Computed values

- Fe5Ni6Ge (Immm), (123) surface: RPBE E_ads(C) from RPBE 2.19 eV
- CoMoC2O4N2H8 (P2_1/c): DFT (r2SCAN) (remark: the magnetic order is undecided) net magnetization 0.17 Bohr magnetons per atom
- (100) NbSiSm surface (P4/nmm): the study of adsorption in HSE06+D4 (starting from r2SCAN's structures) energy of adsorption of oxygen from D4-corrected HSE06 -3.232 eV
- Cu2NiO5Si (C2/m): r2SCAN+U rigidity modulus 50 GPa, modulus of elasticity 132 GPa